First-principles data

* Mn₅Si₂Al (No. 139): MACE-MPA-0 (machine-learned potential) Voigt–Reuss–Hill shear modulus 74.39 GPa, aggregate Young's modulus Y (VRH) 190.1 GPa, second-order elastic constant C11 268.1 GPa, second-order elastic constant C12 42.95 GPa, second-order elastic constant C13 114.5 GPa, second-order elastic constant C33 203.3 GPa